Computed values

When tris(dimethylamino)silane adsorbed on a full inhibitor layer of (dimethylamino)trimethylsilane (bound by SiMe3(NMe2) + H* → SiC3H9* + C2H7N; 2.8 per nm²) on amorphous SiO2 with 4.1 OH/nm² (surface cell area 1.45 nm²) is calculated with transition-state theory on HSE06-D3(BJ)//r²SCAN+rVV10 (remark: not checked against measurements; one patch of a glass that a learned potential made; the slab has a lower form; with estimated vibrations), the lg(k_des/s⁻¹), molecular desorption, T = 150 °C is 11.7 and the lg(k_des/s⁻¹), molecular desorption, T = 250 °C is 13.0.
We ran transition-state theory on optB88-vdW//r²SCAN+rVV10 on (2,4-dimethylpentadienyl)(ethylcyclopentadienyl)ruthenium adsorbed on a full inhibitor layer of 3-hexyne (bound by hexyne → C6H9* + ½ H2; 3.2 per nm²), less one molecule per cell, on bare Ru(0001) (1.57 nm² cell) (remark: not checked against measurements; with estimated vibrations) and found that its lg(k_des/s⁻¹), molecular desorption, T = 150 °C is 10.7 and its lg(k_des/s⁻¹), molecular desorption, T = 250 °C is 12.3.
We ran transition-state theory on r²SCAN+rVV10 on Mo(CO)6 adsorbed on a full inhibitor layer of pivalic acid (bound by tBuCOOH → C5H9O* + O* + ½ H2; 2.6 per nm²) on clean Mo(110) (surface cell area 1.54 nm²) (remark: not checked against measurements; with estimated vibrations) and found that its lg(k_des/s⁻¹), molecular desorption, T = 150 °C is 12.3.
When dichlorobis(cyclopentadienyl)hafnium adsorbed on a full inhibitor layer of butanethiol (bound by BuSH → C4H9S* + ½ H2; 6.1 per nm²) on clean Cu(111) (surface cell area 1.48 nm²) is calculated with transition-state theory on optB88-vdW//r²SCAN+rVV10 (remark: not checked against measurements; with estimated vibrations), the lg(k_des/s⁻¹), molecular desorption, T = 150 °C is 11.2 and the lg(k_des/s⁻¹), molecular desorption, T = 250 °C is 12.5.
We ran transition-state theory on HSE06-D3(BJ)//r²SCAN+rVV10 on H2 adsorbed on amorphous HfO2 with 6.7 OH per nm², carrying the product of MoCl5 → MoCl4* + Cl* (1.19 nm² cell) (remark: not checked against measurements; one patch of a glass that a learned potential made) and found that its lg(k_des/s⁻¹), molecular desorption, T = 450 °C is 13.2.
When tris(dimethylamino)silane adsorbed on a full inhibitor layer of (dimethylamino)trimethylsilane (bound by SiMe3(NMe2) → SiC5H14N* + ½ H2; 2.0 per nm²) on bare W(110) (1.48 nm² cell) is calculated with transition-state theory on optB88-vdW//r²SCAN+rVV10 (remark: not checked against measurements; with estimated vibrations), the lg(k_des/s⁻¹), molecular desorption, T = 150 °C is 9.4, the lg(k_des/s⁻¹), molecular desorption, T = 250 °C is 11.1 and the lg(k_des/s⁻¹), molecular desorption, T = 350 °C is 12.2.
When (tert-butyl)phosphine adsorbed on H-passivated Si(110) with a single H bonded to every outermost Si atom (surface cell area 1.25 nm²) is calculated with transition-state theory on optB88-vdW//r²SCAN+rVV10 (remark: not checked against measurements), the lg(k_des/s⁻¹), molecular desorption, T = 150 °C is 12.2 and the lg(k_des/s⁻¹), molecular desorption, T = 250 °C is 12.9.
When (cyclopentadienyl)tris(dimethylamido)hafnium adsorbed on a full inhibitor layer of benzotriazole (bound by benzotriazole + NH2* → C6H4N3* + NH3; 3.4 per nm²) on amorphous Si3N4 with 4.3 NH2 and 4.3 NH per nm² (1.16 nm² cell) is calculated with transition-state theory on rev-vdW-DF2//r²SCAN+rVV10 (remark: not checked against measurements; one patch of a glass that a learned potential made; the slab has a lower form; with estimated vibrations), the lg(k_des/s⁻¹), molecular desorption, T = 150 °C is 12.4.